First-principles data

CaHg<sub>2</sub>Te<sub>3</sub> (Cc, no. 9) by r2SCAN+rVV10 → crystallographic density D<sub>x</sub> 7.09 g/cm^3, energy above the convex hull of competing phases 136 meV/atom, cohesive energy 2.46 eV/atom
Gd3Pd4Si4 (Immm) by r2SCAN+rVV10 → ΔE<sub>f</sub> -0.9 eV/atom
Ca<sub>5</sub>B<sub>3</sub>N<sub>6</sub> (Im-3m, no. 229) by r2SCAN → crystallographic density D<sub>x</sub> 2.66 g/cm^3, energy above the convex hull of competing phases 41 meV/atom, cohesive energy 5.39 eV/atom, electronic density of states at the Fermi level N(E<sub>F</sub>) 0.38 per eV per atom
Bi<sub>3</sub>TeSe<sub>3</sub> (P2<sub>1</sub>/m, no. 11) by r2SCAN+rVV10 → magnetization M 0.0 Bohr magnetons per atom
PtCu5Al2 (P-4m2) by r2SCAN → ΔE<sub>f</sub> -0.3 eV/atom
Y2Cu3 (Cmce) by r2SCAN → rigidity modulus 23 GPa, elastic modulus (E) 62 GPa
BaTi<sub>6</sub>O<sub>13</sub> (P-1, no. 2), Ag<sub>i</sub> defect by r2SCAN → relaxation volume of one Ag interstitial -5.2 Å³, change in total cell magnetisation on addition of one silver atom 1 μ_B
Li<sub>4</sub>Pd<sub>3</sub>Ga (10-11) (R3m, no. 160) by r2SCAN → surface energy 0.9 J m⁻²
Ca2Hf7O16 (R-3) by an optimally tuned hybrid with spin-orbit coupling → calculated band gap E<sub>g</sub> 6.8 eV
TiGe (2 0 1) (P2<sub>1</sub>3, no. 198) by r2SCAN → surface energy 1.1 J m⁻²
Ag2In2Se3S (C2) by r2SCAN → cell volume per atom 27 Å3/atom
Fe<sub>7</sub>Pd<sub>6</sub> (Pbam, no. 55) by r2SCAN → crystallographic density D<sub>x</sub> 9.73 g/cm^3, energy above the convex hull of competing phases 59 meV/atom, cohesive energy 4.45 eV/atom, electronic density of states at the Fermi level N(E<sub>F</sub>) 0.45 per eV per atom